Formula	Space group	Functional	Result
AgHgAl2O4	P-6m2	r2SCAN meta-GGA	D_calc 7.630 g cm⁻³; average distance from each atom to its closest neighbor 2.001 Å; lattice parameter a 2.889 Å; c 12.84 Å; average distance from the Hg site to its 2 nearest neighbors 2.440 Å
IrCoSi	P4/nmm	RPA@r2SCAN	E_f -0.31 eV atom⁻¹